Calculated properties

Task: estimate the rev-vdW-DF2 result for an ordered monolayer of the phosphonic acid C10H6F17O3P (R-PO(OH)2 → RPO3* + H2, R = 1H,1H,2H,2H-perfluorodecyl) on bare Rh(111) (2.68 molecules per nm², 1 per cell) (remark: this kind of calculation missed its lab check; such changes were mostly too negative).
Answer: Φ_coated − Φ_uncoated 0.96 eV

Task: estimate the HSE06 on r2SCAN geometries result for an O atom (bonded to 2 Ga; to 3 Ga without the defect; 2.68 Å from the defect) at an O vacancy holding one H (charge +1; as H on metal; the missing O was bonded to 3 Ga; nearest metals Ga at 1.8 Å, Ga at 2.3 Å, Ga at 3.1 Å, Zn at 3.1 Å and Ga at 3.5 Å) in non-crystalline Ga-Zn oxide of metal composition Ga:Zn = 5:1 (remark: such values missed their lab check; a learned potential made the glass).
Answer: ¹⁷O quadrupolar coupling constant C_Q 6.09 MHz

Q: What does HSE06 give for O_i point defect near the interface of a-HfO₂ on a-InGaZnO₄ (0.7 Å into the amorphous InGaZnO4 from interface 1, bonded to 1 In + 1 O at charge +1, bonded to 1 Ga + 1 In + 1 Zn at charge -2, Fermi level at the VBM of amorphous InGaZnO4, against O2 molecules) (remark: one site in one model; not checked against measurements)?
A: The E^f (q = +1) is -0.61 eV and the E^f (q = 0) is 0.84 eV.

Task: estimate the ωB97M-V//ωB97X-D3(BJ) result for the reactant complex of the gas-phase ligand exchange TaH3Cp2 + Zn(C2H5)2 → TaH2(C2H5)Cp2 + ZnH(C2H5) (singlet) (remark: not checked against measurements).
Answer: enthalpy at 298 K with respect to the infinitely separated reactants -49.3 kJ/mol

Task: estimate the harmonic transition-state theory on rev-vdW-DF2 result for CH₃CH(CH₃)CH₃* → CH₃CH(CH₂)CH₃* + H* on Al/Cu-terminated η2-CuAl(001) (axes b < c < a) (remark: this method missed its lab check on barriers).
Answer: log10 k_fwd (s⁻¹) at 200 °C -1.5, log10 k_fwd (s⁻¹) at 300 °C 0.8, log10 k_fwd (s⁻¹) at 400 °C 2.5, log₁₀(k_−1/s⁻¹), reverse step, per site with θ = 1 for each reacting adsorbate, T = 300 °C 0.6 and log10 of the reactive uptake coefficient per gas-surface collision at T = 300 °C -11.1

Q: What does rev-vdW-DF2 give for the B penetration TS at CoSi₂(110) (Co/Si-terminated) (1.2 B atoms/nm², between its most stable site up to 2.15 Å deep and that 2.15 to 4.3 Å deep) (remark: the saddle leads to a state with a displaced host atom)?
A: The maximum displacement of the host atoms is 0.98 Å and the elastic energy of the host crystal is 2.10 eV.

Q: What does HSE06 give for the zinc–sulfur complex (Zn_{Si}–S_{Si}) in silicon (charge +1, spin 1/2, about Cs symmetry, nucleus: Si with 4 Si at 2.35 to 2.36 Å, 3.81 Å from the atom with the most spin, mean of 2 alike, the higher in isotropic coupling's size of 2 such) (remark: probably depends on the cell's size; the isotropic part lacks core polarization)?
A: The ²⁹Si HFC Axx (principal value of smallest magnitude) is -2.60 MHz, the intermediate-magnitude principal value of the ²⁹Si hyperfine tensor is -2.69 MHz and the largest-magnitude principal value of the ²⁹Si hyperfine tensor is -11.6 MHz.

Q: What does r²SCAN give for tetragonal zirconium trialuminide (I4/mmm) (D023 structure, in tension along [001], other stresses relaxed)?
A: The lateral strain ε_lat normal to the plane containing the load axis and [100] at 1% longitudinal tensile strain is -0.2 %, the lateral strain ε_lat normal to the plane containing the load axis and [100] at 2.5% longitudinal tensile strain is -0.4 %, the lateral strain ε_lat normal to the plane containing the load axis and [100] at 5% longitudinal tensile strain is -0.7 %, the lateral strain ε_lat normal to the plane containing the load axis and [100] at 7.5% longitudinal tensile strain is -0.9 %, the lateral strain ε_lat normal to the plane containing the load axis and [100] at 10% longitudinal tensile strain is -1.1 % and the lateral strain ε_lat normal to the plane containing the load axis and [100] at 12.5% longitudinal tensile strain is -1.3 %.

Q: What does ωB97X-D3(BJ) give for the transition state of the gas-phase protolysis Si(CH3)2(OH)2 + H2O → Si(CH3)(OH)3 + CH4 (singlet path)?
A: The forming H–C bond length is 1.36 Å and the Mayer bond index for the forming H-C bond is 0.45.

Task: estimate the transition-state theory on r2SCAN+rVV10 result for the reaction Si-N + H2 → Si-H + H-N of one molecule with one Si-N bond in amorphous Si4O5N2 (at one 1.73 Å bond picked as typical, with the attacked Si bonded to 2 O and 2 N, and the leaving N to 3 Si at angles of 131° and 131° to the bond) (remark: not checked against measurements; a learned potential made the glass; may be several orders of magnitude too high; rough, as the saddle's unstable mode wasn't resolved; the attacked bond doesn't fully break; a higher saddle may lie on the way; no tunnelling or back reaction).
Answer: decadic logarithm of the rate coefficient in s⁻¹ for a molecule in the site neighbouring the bond at 25 °C -35.2 and log₁₀ of the pseudo-first-order rate constant per bond in s⁻¹, in equilibrium with gas at 1 bar and 25 °C -38.5

Task: estimate the HSE06 result for complex of one oxygen vacancy and 2 fluorine atoms near the m-HfO₂(001)/a-SiO₂ interface (0.7 Å into the monoclinic HfO2 from interface 1) (remark: one site in one model; this method missed its lab check).
Answer: isotropic 17O hyperfine splitting constant of the atom bearing the most spin density, in the +1 charge state -48.5 MHz

Q: What does PBEsol on HSE06 geometries give for the sulfur–germanium complex (S_{N}–Ge_{Al}) in aluminum nitride (charge +1, spin 1/2, about Cs symmetry, nucleus: Al with 4 N at 1.88 to 1.90 Å, 4.92 Å from the atom with the most spin, mean of 2 alike) (remark: this charge is never the stable one)?
A: The ²⁷Al quadrupolar coupling constant is 1.67 MHz and the integrated spin magnetization in the atom's Voronoi volume is 0.005 electrons.

Task: estimate the PBEsol on HSE06 geometries result for the aluminum–aluminum complex (Al_{Hf}–Al_{Hf}) in orthorhombic hafnium oxide (Pca2₁) (charge -1, spin 1/2, about C1 symmetry, nucleus: Hf with 7 O at 2.05 to 2.33 Å, 3.48 Å from the atom with the most spin) (remark: this charge is never the stable one; the electron may be partly the host's own; the isotropic part lacks core polarization).
Answer: ¹⁷⁷Hf Fermi contact hyperfine interaction -5.65 MHz and ¹⁷⁷Hf anisotropic hyperfine parameter b (A∥ = a + 2b) 0.30 MHz

Task: estimate the HSE06 result for a substitutional oxygen pair on neighboring Te sites in opposite sublayers of substrate-free monolayer MoTe₂ (2H phase) (remark: such sites, shapes and spins missed their lab check).
Answer: total spin moment, charge state 0 0.0 Bohr magnetons and total spin moment, charge state -1 1 Bohr magnetons

Q: What does r²SCAN give for a Ga atom (bonded to 4 O; 2.88 Å from the defect) at an O vacancy with one H 2.8 Å away (charge -1; as H on metal; the missing O was bonded to 2 In, 1 Ga and 1 Zn; the metals nearest to the vacant site are In at 1.5 Å, In at 2.1 Å, Zn at 2.2 Å, Ga at 2.2 Å and Ga at 3.4 Å) in amorphous In-Ga-Zn oxide (In:Ga:Zn = 3:1:2) (remark: not checked against measurements; a learned potential made the glass; metals trap two of the electrons, and in HSE06 such forms are almost never as stable as charge +1; without the cell's charged background, about 0.2 eV higher per unit of positive charge; with the core hole its sign may differ)?
A: The initial-state Ga 1s core-level shift (CLS) from the mean Ga binding energy in the defect-free film is 0.23 eV and the initial-state ΔBE(Ga 1s) vs. the same atom without the defect is 0.01 eV.

Q: What does r2SCAN+rVV10 give for a freestanding ZrO₂ membrane with (100) faces and 6 cation layers, derived from the centrosymmetric Pbcn polymorph (indexed on a 5.0 × 5.6 × 5.2 Å cell, bare) (remark: not checked against measurements; the Pbcn crystal isn't quite a minimum; it may have no barrier to the lower form; only metastable)?
A: The average bond distance in metal layer 1 counting inward from the surface (mean of top and bottom) is 2.066 Å, the average bond distance in metal layer 2 counting inward from the surface (mean of top and bottom) is 2.147 Å and the average bond distance in metal layer 3 counting inward from the surface (mean of top and bottom) is 2.104 Å.

Task: estimate the rev-vdW-DF2 result for cyclo[CH(SiI)CHCHCHCH]* → (Cp)* + SiI* on the Si/Ti-terminated C54-TiSi₂(131) surface (axes a < b < c) (remark: this method missed its lab check).
Answer: Ea from the adsorbed reactant 0.80 eV

Q: What does r2SCAN+rVV10 give for a bilayer of GaSe-type Ga2SSe (S-Ga-Ga-Se from the bottom) on GaSe-type Ga2SSe (Se-Ga-Ga-S from the bottom) in AbbA CbbC stacking (sites lettered from the bottom, anions in capitals) (remark: not checked against measurements)?
A: The VBM relative to the vacuum level above (at 0.14 of the way from Γ to K) is -5.838 eV, the layer 1 contribution to the VBM (layers counted from the bottom) is 50 %, the layer 2 contribution to the VBM (layers counted from the bottom) is 50 %, the CBM energy at the M point referenced to the top-surface vacuum level is -3.671 eV, the layer 1 contribution to the CBM (layers counted from the bottom) is 50 % and the layer 2 contribution to the CBM (layers counted from the bottom) is 50 %.

Task: estimate the RPBE result for threefold-coordinated Si atom bonded to two Si and one O, close to the HfO₂/Si(001) interface (0.4 Å into the Si from interface 1, the upper (001) face of Si against HfO2, total charge 0, reaction: Si-H + H2O → Si-OH + H2) (remark: one path at one site in one model; the reactants have a lower arrangement; the start differs between HSE06 and r2SCAN; not checked against measurements).
Answer: energy of reaction (final minus initial state) -0.95 eV

Task: estimate the HSE06 result for an O vacancy with added F near the interface of HfO2/SiO2 on Si(001) (model 2) (0.0 Å into the Si from interface 1, the upper (001) face of Si against SiO2) (remark: one site in one model; this method missed its lab check).
Answer: thermodynamic charge-state transition energy (+1/-1) from the top of the silicon valence band 0.82 eV

Task: estimate the rev-vdW-DF2 result for Ru(C6H6)(tmm) adsorbed on Ru(0001) precovered with 7.5 CO per nm² (1.59 nm² cell, tmm: trimethylenemethane) (remark: this method missed its lab check on clean surfaces).
Answer: binding energy to the surface (negative if bound) -1.92 eV and adsorption energy relative to that on the clean surface (positive = destabilized) -0.18 eV

Task: estimate the r²SCAN result for Pt migration by the interstitial mechanism in ZrSi2 (Cmcm) (axes c < a < b) (remark: not checked against measurements).
Answer: barrier to migration parallel to the (010) plane 2.60 eV, Em (3D), upper bound 5.19 eV and formation energy of the highest transition state for Pt migration, referenced to bulk Pt 1.89 eV

Q: What does r²SCAN give for a Ga atom (bonded to 4 O; 3.90 Å from the defect) at an O vacancy (charge 0; the missing O was bonded to 1 In and 3 Zn; nearest metals In at 1.8 Å, Zn at 1.9 Å, Zn at 2.1 Å, Zn at 2.7 Å and Zn at 3.7 Å) in amorphous 5:1:6 indium-gallium-zinc oxide (remark: not checked against measurements; a learned potential made the glass; with the core hole its sign may differ)?
A: The initial-state Ga 1s core-level shift (CLS) from the mean Ga binding energy in the defect-free film is -0.09 eV and the initial-state ΔBE(Ga 1s) vs. the same atom without the defect is 0.13 eV.

Task: estimate the HSE06 result for a Si dangling bond (backed by two O and one Si) with added SH near the interface of SiO2 on Si0.75Ge0.25(110) strained to Si (1.4 Å into the amorphous SiO2 from interface 1) (remark: one site in one model; its depth differs with its charge).
Answer: total spin magnetic moment (q = 0) 0.00 Bohr magnetons

Q: What does ωB97M-V//r2SCAN+rVV10 give for the etch step *PH2 + *PH → *P + PH3(g) (PH3 forming from PH2 and a neighbouring PH; once the site has reacted with 3 HCl) on (110)-oriented InP with a clean surface (1.47 nm² cell) (remark: not checked against measurements; a higher saddle may lie on the way; the initial surface may have a lower form; the reference surface relaxed to a lower form; the saddle covers only a later part of the step)?
A: The forward activation energy, relative to the initial state (IS) is 0.84 eV.

Task: estimate the r²SCAN result for a gallium vacancy near the interface of HfO₂ with the (0001) surface of GaN (6.1 Å into the GaN from interface 1, the Ga face, (0001), of GaN against HfO2, at a site bonded to 4 N, Fermi level at the VBM of GaN, against α-Ga) (remark: one site in one model; a broken-symmetry spin state; not checked against measurements).
Answer: E^f (q = +1) 7.36 eV

Task: estimate the r2SCAN+rVV10 result for the reaction OMe* → H2C=O* + H* (ligand's decomposition on a metal; following MeOH → OMe* + H) on bare Ir(111) (1.02 nm² cell).
Answer: energy barrier 0.25 eV and reverse activation energy 0.20 eV

Task: estimate the r2SCAN+rVV10 result for the reaction O-H* + O-Ti(OEt)3* → (O)2Ti(OEt)2* + EtOH (later ligand exchange; following O-H* + Ti(OEt)4 → O-Ti(OEt)3* + EtOH; the grafted Ti is bonded to one O of the surface) on non-crystalline SiO₂ bearing 4.1 surface OH groups per nm² (1.45 nm² cell) (remark: one patch of a glass that a learned potential made).
Answer: ΔZPE‡ -0.09 eV

Q: What does r²SCAN give for an O atom (bonded to 4 Zn; 3.35 Å from the defect) at an O vacancy holding two H (charge 0; as two H on metals; the missing O was bonded to 1 In and 3 Zn; nearest metals Zn at 1.8 Å, In at 1.8 Å, Zn at 2.2 Å, Zn at 2.7 Å and In at 3.2 Å) in non-crystalline In-Zn oxide of metal composition In:Zn = 1:2 (remark: such values missed their lab check; a learned potential made the glass)?
A: The ¹⁷O quadrupolar coupling constant C_Q is 1.61 MHz and the quadrupolar asymmetry is 0.40.

Task: estimate the PBE0-D3(BJ) on r2SCAN+rVV10 geometries result for the reaction Ti-O + HCl → Ti-Cl + H-O of one molecule with one Ti-O bond in TiO₂ with an amorphous structure (at one 1.92 Å bond picked for a low transition state, with the attacked Ti bonded to 5 O, and the leaving O to 3 Ti at angles of 101° and 131° to the bond) (remark: the same calculation in r2SCAN+rVV10 missed its lab check on reaction energies; a learned potential made the glass; other bonds change too; the search is unsure in glasses with a metal; the attacked bond doesn't fully break).
Answer: energy change on reaction, starting from the free gas and the gas-free glass (negative when favoured) -0.05 eV

Q: What does r2SCAN+rVV10 give for a C atom (in C3H7O; bonded to 3 H and C; C-C 1.53 Å) of reacted iPrOH (split into C3H7O (on Ga) and H (on N)) on bare GaN(10-10) (coverage 1.01 per nm²) (remark: other products may be lower)?
A: The shortest C-H bond distance is 1.09 Å, the longest C–H bond is 1.11 Å and the z − z(top heavy atom of the adsorbate-free surface) is 2.6 Å.

Task: estimate the PBEsol on HSE06 geometries result for an O vacancy with added H (charge +3; 2.6 Å into the amorphous Al2O3 from the interface; nearest its centre are H at 0.0 Å, O at 1.0 Å and O at 1.7 Å) in a stack of amorphous InGaZn₄O₇ with an amorphous Al₂O₃ overlayer (remark: atoms' shifts narrowly missed their lab check; one small model of the interface; includes a wider rearrangement of the stack; atoms move off their sites; the passivant doesn't stay bonded at the defect).
Answer: defect-induced ΔEB(O 1s) (initial state, one atom 3.1 Å from the defect center, higher of 2 distinct values there) 1.26 eV, defect-induced O 1s core-level binding energy shift (initial-state approximation, single atom at 3.3 Å from the defect centre, lower-valued of 2 groups there) 0.70 eV and defect-induced ΔEB(O 1s) (initial state, one atom 3.3 Å from the defect center, higher of 2 distinct values there) 1.01 eV